Task: estimate the rVV10 result for trigonal S2Se4Sn3 in P3m1, no. 156 (+1% axial strain in the [0001] direction).
Answer: lowest Γ-point phonon frequency excluding acoustic modes (imaginary reported as negative) 20.20 cm-1